{"compound": "BaMgIn3", "space_group": "I-4m2", "method": "HSE06 hybrid DFT", "formation energy [eV atom⁻¹]": -0.4}
{"compound": "magnesium telluride", "space_group": "P42/mnm, #136", "method": "r2SCAN meta-GGA", "lowest zone-centre optic mode frequency (negative when imaginary) [1/cm]": 15.15, "average ε∞": 4.745, "mean long-wavelength refractive index": 2.178, "ne − no": -0.002}
{"compound": "Sc2Se2Te", "space_group": "Immm, #71", "system": "under biaxial strain of +1% in the (100) plane", "method": "PET-OMat-S (machine-learned potential)", "mean atomic volume [Å3/atom]": 28}
{"compound": "TiNb2Ni3", "space_group": "P4/mmm, #123", "method": "HSE12s", "remark": "doubtful: it relaxed to a cell whose proportions differ from the given one's by over 8%", "calculated electronic band gap [eV]": 0.0}
{"compound": "SrAl3Si", "space_group": "I4mm, #107", "method": "PET-MAD-S 1.6 (machine-learned potential)", "mean atomic volume [Å3/atom]": 21}
{"compound": "Hf8Pd", "space_group": "I4/mmm, #139", "system": "pressure: 3 GPa", "method": "r²SCAN+SOC", "mean atomic volume [Å3/atom]": 20}
{"compound": "La3CAs", "space_group": "Pm-3m", "method": "DFT (PBEsol)", "formation energy [eV atom⁻¹]": -0.5}
{"compound": "Ba2ScAgO4", "space_group": "P4/mmm", "method": "vdW-DF3-opt1", "mean atomic volume [Å3/atom]": 18}